Calculated properties

K2CrF5 (space group C2/c) / r2SCAN+U / nearest neighbours (Cr–F): 1.89 Å / nearest neighbours (K–F): 2.57 Å
GeRuS (space group Pmn21) / DFT-r2SCAN / nearest neighbours (Ru–S): 2.30 Å / nearest neighbours (Ge–Ru): 2.41 Å
ErLa$_{2}$Cs$_{3}$Te$_{6}$ (space group C2/m, monoclinic) / r2SCAN+rVV10 / nearest neighbours (Er–Te): 3.09 Å / nearest neighbours (La–Te): 3.23 Å / nearest neighbours (Cs–Te): 3.77 Å
Ni$_{12}$Y$_{2}$P$_{7}$ (space group P$\bar{3}$, trigonal) / DFT-r2SCAN / nearest neighbours (Ni–P): 2.20 Å / nearest neighbours (Y–P): 2.86 Å
SnFe$_{7}$N$_{2}$ (space group P4/mmm, tetragonal) / DFT-r2SCAN / nearest neighbours (Fe–N): 1.91 Å / nearest neighbours (Fe–Fe): 2.66 Å / nearest neighbours (Fe–Sn): 2.74 Å
RhScO$_{3}$ (space group P2$_{1}$/c, monoclinic) / DFT-r2SCAN / nearest neighbours (Rh–O): 2.03 Å / nearest neighbours (Sc–O): 2.05 Å
AlIr$_{7}$ (space group Fm$\bar{3}$m, cubic) / DFT-r2SCAN / nearest neighbours (Ir–Al): 2.71 Å / nearest neighbours (Ir–Ir): 2.71 Å
Ag$_{3}$Ca$_{2}$F$_{8}$ (space group C2/m, monoclinic) / DFT-r2SCAN / nearest neighbours (Ag–F): 2.17 Å / nearest neighbours (Ca–F): 2.28 Å
GaFeV$_{6}$ (space group Pm$\bar{3}$, cubic) / DFT-r2SCAN / nearest neighbours (V–V): 2.27 Å / nearest neighbours (V–Fe): 2.61 Å / nearest neighbours (V–Ga): 2.64 Å
Au$_{2}$PuSi$_{2}$ (space group I4/mmm, tetragonal) / DFT-r2SCAN / nearest neighbours (Si–Si): 2.31 Å / nearest neighbours (Au–Si): 2.56 Å / nearest neighbours (Pu–Si): 3.24 Å
CaZrIr2Al (space group I-4m2) / DFT-r2SCAN / nearest neighbours (Ir–Ir): 2.55 Å / nearest neighbours (Ir–Al): 2.63 Å / nearest neighbours (Zr–Ir): 2.63 Å / nearest neighbours (Ca–Ir): 3.24 Å
Re$_{2}$Rb$_{3}$OBr$_{10}$ (space group I4/mmm, tetragonal) / r2SCAN+rVV10 / nearest neighbours (Re–O): 1.84 Å / nearest neighbours (Re–Br): 2.51 Å / nearest neighbours (Rb–Br): 3.43 Å